[GGA-PBEsol] ilmenite-type ZnSiO3 (R-3): lowest q = 0 optical phonon frequency ν_opt (minus sign if imaginary) = 141.2 1/cm, mean clamped-ion dielectric constant = 3.852, orientationally averaged refractive index in the long-wavelength limit = 1.963, linear birefringence (e-ray index minus o-ray index) = 0.029 [experiment: ZnSiO3 (amorphous): refractive index = 1.65 (at 589 nm)]
[SCAN+rVV10] Ca-Al-Zn compound Ca₃Al₄Zn₂ (P-62m, #189), on the lattice of Ca3Al4Sn2 (remark: doubtful): DOS within ~0.2 eV of EF = 0.470 states/eV per atom
[GGA-PBEsol] Y3ScS8 (P1): mean clamped-ion dielectric constant = 7.796, orientationally averaged refractive index in the long-wavelength limit = 2.792
[MACE-MPA-0 (machine-learned potential)] Zr4Ta4AgAu3 (I4mm): average volume per atom = 19.4 A^3/atom